DFT results

[r2SCAN+U] Co2(PO4)(OH) (Pnnm): calculated Eg = 3.16 eV
[r2SCAN+rVV10] Nb2PtSe4S2 (C2/m, no. 12): magnitude of the S quadrupole coupling constant = 11.2 MHz, highest-frequency S NQR line = 5.59 MHz
[r²SCAN] K3Sn(HF2)F6 (C2/c): ΔHf = -2.82 eV/atom
[r2SCAN+rVV10] C12H14CuN4O4 (P21, no. 4): bulk modulus B0 = 15 GPa
[r²SCAN] ThP7 (thorium heptaphosphide) (P212121, no. 19): mean atomic volume = 19.0 Å^3/atom
[r²SCAN] Sc2MgIn9 (P4/mmm, no. 123): Sc 3d contribution to N(EF) in states per eV per Sc atom = 0.72, In 5s contribution to N(EF) in states per eV per In atom = 0.14, In 5p contribution to N(EF) in states per eV per In atom = 0.27
[r2SCAN+rVV10 shifted to the HSE06 gap] FrCmSe4 (P4/nbm): refractive index for 589 nm light polarised normal to the c axis = 3.20, refractive index n in the crystallographic c direction at λ = 589 nm = 2.46
[r²SCAN] La2ZnSn (P21/m, no. 11): net spin moment = 0.00 μ_B/atom
[r²SCAN] LiAg2GaF6 (P21/c, no. 14): electric field gradient (EFG) Vzz at lithium nuclei = 0.012 ×10²¹ V/m², Li-site field-gradient asymmetry parameter = 0.67, magnitude of the Li quadrupole coupling constant = 0.011 MHz, highest-frequency Li NQR line = 0.006 MHz, electric field gradient (EFG) Vzz at silver nuclei = -2.42 ×10²¹ V/m², Ag-site field-gradient asymmetry parameter = 0.07
[r²SCAN] La2RhAu3Sn4 (P-4m2, no. 115): imaginary part of the dielectric constant due to interband transitions at 3 eV = 12, imaginary part of the dielectric constant due to interband transitions at 5 eV = 7.6
[r2SCAN+rVV10 shifted to the HSE06 gap] TlCeP2Se6 (P21/c, no. 14): static refractive index n(0) = 2.54, ε∞ = 6.44, real part of the complex refractive index at 589 nm = 2.67, optical anisotropy Δn in the long-wavelength limit = 0.125, double refraction for 589 nm light = 0.140, absorption threshold for vertical transitions at α = 1 μm⁻¹ = 3.19 eV
[r²SCAN] La4AuGa (P21/m): DOS at EF = 0.96 per eV per atom
[r2SCAN+U+rVV10] KAgMoCl6 (P-31c, no. 163): mean atomic volume = 27.8 Å^3/atom
[r²SCAN] Hf4InAlN2 (P-6m2, no. 187): Re εr at 633 nm wavelength = 4.2, imaginary relative permittivity (2nk) at 633 nm = 19
[r²SCAN] Mg2PtCu3 (R-3m, no. 166): average QTAIM charge of Mg = 1.58 e, average QTAIM charge of Pt = -2.03 e, average QTAIM charge of Cu = -0.38 e
[r²SCAN] SrIr3Ge7 (R-3c, no. 167): intraband plasma frequency = 2.39 eV, Fermi velocity vF (rms) = 3.47 ×10⁵ m/s, λ × ρ0 = 34.0 ×10⁻¹⁶ Ω m², minimum plasma energy ħω_p = 1.93 eV, maximum plasma frequency = 2.59 eV, resistivity × MFP along the best axis = 28.6 ×10⁻¹⁶ Ω m²